Ta3B4 (Immm); HSE12; N(E) within ~0.4 eV of EF 0.216 states/eV per atom
AgInSe2 (Pmn21); LAK; N(E) within ~0.4 eV of EF 0.054 states/eV per atom
Ti3MoCuNi (I4/mmm), -1% isotropic strain within the (110) plane; PBEsol; N(E) within ~0.4 eV of EF 1.077 states/eV per atom; strain energy per atom 1.622 meV atom⁻¹; ⟨σ∥⟩ (tension positive) -1.861 GPa
In6N2P2SbAs (P1); HSE06; N(E) within ~0.4 eV of EF 0.037 states/eV per atom